Simulation summary

With r²SCAN, we obtain for Tl2Mn2SnS6 [C2/m] a centroid of the occupied Sn 5s PDOS (E<sub>F</sub> = 0) of -8.75 eV, a Sn 5p electron count per atom (filled states) of 2.0, a S 3p electron count per atom (filled states) of 4.7 and a centroid of the occupied S 3p PDOS (E<sub>F</sub> = 0) of -3.19 eV.

With r2SCAN+rVV10, we obtain for Rb<sub>3</sub>CaCe<sub>3</sub>Se<sub>8</sub> [No. 166] a centroid of the occupied Se 4p PDOS (E<sub>F</sub> = 0) of -1.96 eV.

Calculations on PaH2Te [Pmmn] with r²SCAN yield a centroid of the occupied Te 5s PDOS (E<sub>F</sub> = 0) of -11.79 eV, a Te 5p electron count per atom (filled states) of 4.1 and a centroid of the occupied Te 5p PDOS (E<sub>F</sub> = 0) of -3.23 eV.

Calculations on Ag<sub>2</sub>GaTe<sub>3</sub> [No. 9] with r2SCAN+rVV10 yield a centroid of the occupied Te 5s PDOS (E<sub>F</sub> = 0) of -11.19 eV, a Te 5p electron count per atom (filled states) of 4.4 and a centroid of the occupied Te 5p PDOS (E<sub>F</sub> = 0) of -2.53 eV.

Calculations on CsMnP<sub>2</sub>S<sub>7</sub> [No. 5] with r2SCAN+rVV10 yield a centroid of the occupied S 3p PDOS (E<sub>F</sub> = 0) of -3.21 eV.

With r²SCAN, we obtain for Cr<sub>4</sub>SbSe<sub>8</sub> [No. 166] a centroid of the occupied Se 4p PDOS (E<sub>F</sub> = 0) of -2.75 eV.

Calculations on Ba<sub>2</sub>SnGeTe<sub>5</sub> [No. 36] with r2SCAN+rVV10 yield a centroid of the occupied Ge 4s PDOS (E<sub>F</sub> = 0) of -9.10 eV, a Ge 4p electron count per atom (filled states) of 2.4, a Te 5s electron count per atom (filled states) of 1.8, a centroid of the occupied Te 5s PDOS (E<sub>F</sub> = 0) of -10.77 eV, a Te 5p electron count per atom (filled states) of 4.7 and a centroid of the occupied Te 5p PDOS (E<sub>F</sub> = 0) of -2.16 eV.

With r2SCAN+rVV10, we obtain for ordered GeTe<sub>0.5</sub>Se<sub>0.5</sub> [No. 6] a centroid of the occupied Te 5p PDOS (E<sub>F</sub> = 0) of -3.57 eV, a Se 4p electron count per atom (filled states) of 4.3 and a centroid of the occupied Se 4p PDOS (E<sub>F</sub> = 0) of -3.90 eV.

Calculations on CdSnBi2 [I-42d] with r2SCAN+rVV10 yield a centroid of the occupied Bi 6s PDOS (E<sub>F</sub> = 0) of -11.12 eV, a Bi 6p electron count per atom (filled states) of 3.7 and a centroid of the occupied Bi 6p PDOS (E<sub>F</sub> = 0) of -2.42 eV.

Calculations on La<sub>5</sub>GeTe<sub>4</sub> [No. 87] with r2SCAN+rVV10 yield a centroid of the occupied Ge 4p PDOS (E<sub>F</sub> = 0) of -1.62 eV, a Te 5s electron count per atom (filled states) of 1.6, a centroid of the occupied Te 5s PDOS (E<sub>F</sub> = 0) of -12.12 eV, a Te 5p electron count per atom (filled states) of 4.4 and a centroid of the occupied Te 5p PDOS (E<sub>F</sub> = 0) of -3.87 eV.

Calculations on Sn<sub>5</sub>TeSe<sub>5</sub> [No. 12] with r2SCAN+rVV10 yield a centroid of the occupied Te 5p PDOS (E<sub>F</sub> = 0) of -3.46 eV, a Se 4p electron count per atom (filled states) of 4.5 and a centroid of the occupied Se 4p PDOS (E<sub>F</sub> = 0) of -2.91 eV.

With r2SCAN+rVV10, we obtain for Mn<sub>3</sub>TeS<sub>8</sub> [No. 166] a centroid of the occupied S 3p PDOS (E<sub>F</sub> = 0) of -3.57 eV.

Calculations on Y<sub>4</sub>SnC<sub>2</sub>Bi [No. 187] with r²SCAN yield a centroid of the occupied C 2p PDOS (E<sub>F</sub> = 0) of -1.77 eV, a Bi 6s electron count per atom (filled states) of 1.7, a centroid of the occupied Bi 6s PDOS (E<sub>F</sub> = 0) of -11.08 eV, a Bi 6p electron count per atom (filled states) of 3.5 and a centroid of the occupied Bi 6p PDOS (E<sub>F</sub> = 0) of -2.66 eV.

Calculations on Chevrel-phase YbMo<sub>6</sub>S<sub>8</sub> with r²SCAN yield a centroid of the occupied S 3p PDOS (E<sub>F</sub> = 0) of -3.84 eV.

With r2SCAN+rVV10, we obtain for Na<sub>3</sub>Ce<sub>2</sub>VSe<sub>6</sub> [No. 12] a centroid of the occupied Se 4p PDOS (E<sub>F</sub> = 0) of -2.46 eV.

Calculations on RhHfTe<sub>4</sub> [No. 10] with r2SCAN+rVV10 yield a centroid of the occupied Te 5p PDOS (E<sub>F</sub> = 0) of -2.89 eV.

With r2SCAN+rVV10, we obtain for LaZnBi<sub>2</sub> [No. 129] a centroid of the occupied Bi 6s PDOS (E<sub>F</sub> = 0) of -11.37 eV, a Bi 6p electron count per atom (filled states) of 3.6 and a centroid of the occupied Bi 6p PDOS (E<sub>F</sub> = 0) of -3.01 eV.

Calculations on Y<sub>4</sub>BiPSe<sub>2</sub> [No. 10] with r2SCAN+rVV10 yield a centroid of the occupied P 3p PDOS (E<sub>F</sub> = 0) of -3.39 eV, a Se 4p electron count per atom (filled states) of 4.7 and a centroid of the occupied Se 4p PDOS (E<sub>F</sub> = 0) of -4.82 eV.

With r²SCAN, we obtain for Y5GeP4 [I4/m] a centroid of the occupied P 3p PDOS (E<sub>F</sub> = 0) of -2.05 eV.

Calculations on Rb2UTe4 (rubidium uranium telluride) [No. 139] with r2SCAN+rVV10 yield a centroid of the occupied Te 5s PDOS (E<sub>F</sub> = 0) of -10.26 eV, a Te 5p electron count per atom (filled states) of 4.4 and a centroid of the occupied Te 5p PDOS (E<sub>F</sub> = 0) of -1.79 eV.

With r2SCAN+rVV10, we obtain for EuOs<sub>4</sub>Sb<sub>12</sub> [No. 204] a centroid of the occupied Sb 5s PDOS (E<sub>F</sub> = 0) of -9.10 eV, a Sb 5p electron count per atom (filled states) of 3.2 and a centroid of the occupied Sb 5p PDOS (E<sub>F</sub> = 0) of -2.90 eV.

With r²SCAN, we obtain for GeNb<sub>4</sub>Se<sub>8</sub> [No. 194] a centroid of the occupied Se 4p PDOS (E<sub>F</sub> = 0) of -3.21 eV.

With r2SCAN+rVV10, we obtain for Ag<sub>2</sub>BeSnTe<sub>4</sub> [No. 121] a centroid of the occupied Te 5s PDOS (E<sub>F</sub> = 0) of -11.64 eV, a Te 5p electron count per atom (filled states) of 4.4 and a centroid of the occupied Te 5p PDOS (E<sub>F</sub> = 0) of -3.02 eV.

Calculations on In<sub>4</sub>Se<sub>3</sub>S<sub>2</sub> [No. 12] with r2SCAN+rVV10 yield a centroid of the occupied S 3p PDOS (E<sub>F</sub> = 0) of -3.68 eV.